At the HSE06 level, MgY2Cu (P4/mmm) (remark: without LO-TO splitting) shows a maximum zone-center phonon frequency (no LO-TO splitting) of 222 cm⁻¹.
At the PBEsol+D3(BJ)-ATM level, monoclinic As₉LiNa₂ (C2/m) (remark: without LO-TO splitting) shows a maximum zone-center phonon frequency (no LO-TO splitting) of 433 cm⁻¹.
At the PBEsol level, monoclinic Be₂Se₃Zn (Cc) (remark: without LO-TO splitting) shows a maximum zone-center phonon frequency (no LO-TO splitting) of 531 cm⁻¹.
At the PET-OMAD-S (machine-learned potential) level, rhombohedral LaRhSi₂ (R3̄m) (remark: without LO-TO splitting) shows a maximum zone-center phonon frequency (no LO-TO splitting) of 323 cm⁻¹.
According to PET-OMat-S (machine-learned potential), Fe7Ga (Fm-3m) (remark: without LO-TO splitting) has a maximum zone-center phonon frequency (no LO-TO splitting) of 302 cm⁻¹.
According to SevenNet-l3i5 (machine-learned potential), monoclinic Hf₂HgPt₂Zn (C2/m) (biaxially strained by -0.8% in the (001) plane) (remark: without LO-TO splitting) has a maximum zone-center phonon frequency (no LO-TO splitting) of 197 cm⁻¹.
At the r2SCAN level, cubic F₆NiZr (Fm3̄m) (biaxially strained by +0.75% in the (001) plane) (remark: without LO-TO splitting) shows a maximum zone-center phonon frequency (no LO-TO splitting) of 657 cm⁻¹.
At the PET-MAD-S 1.6 (machine-learned potential) level, stannite Cu2ZnGeS4 (I-42m) (remark: without LO-TO splitting) shows a maximum zone-center phonon frequency (no LO-TO splitting) of 352 cm⁻¹.
At the PET-OMAD-S (machine-learned potential) level, rhombohedral HgMg₂Te₅Zn₂ (R3m) (at 2 GPa) (remark: without LO-TO splitting) shows a maximum zone-center phonon frequency (no LO-TO splitting) of 295 cm⁻¹.
At the PBEsol level, Co3NiCu8 (P-3m1) (remark: without LO-TO splitting) shows a maximum zone-center phonon frequency (no LO-TO splitting) of 283 cm⁻¹.
At the HSE06 level, Ti2NiH2 (I4/mmm) (remark: doubtful: it relaxed to a cell whose proportions differ from the given one's by over 8%; without LO-TO splitting) shows a maximum zone-center phonon frequency (no LO-TO splitting) of 1376 cm⁻¹.
According to PBEsol, orthorhombic Cd₂O₄Sn (Pbam) (+0.75% axial strain in the [001] direction) (remark: without LO-TO splitting) has a maximum zone-center phonon frequency (no LO-TO splitting) of 585 cm⁻¹.
At the PBEsol level, orthorhombic IrSiZr (Pnma) (remark: without LO-TO splitting) shows a maximum zone-center phonon frequency (no LO-TO splitting) of 402 cm⁻¹.
At the r2SCAN level, tetragonal CdHgSe₂ (I4̄2d) (remark: without LO-TO splitting) shows a maximum zone-center phonon frequency (no LO-TO splitting) of 186 cm⁻¹.
According to HSE06, orthorhombic As₃In₄N (Amm2) (remark: without LO-TO splitting) has a maximum zone-center phonon frequency (no LO-TO splitting) of 447 cm⁻¹.
At the PBEsol level, triclinic BiBr₃Cl₃CsHg (P1) (with the lattice vectors of RbHgBiBr₃Cl₃) (remark: without LO-TO splitting) shows a maximum zone-center phonon frequency (no LO-TO splitting) of 239 cm⁻¹.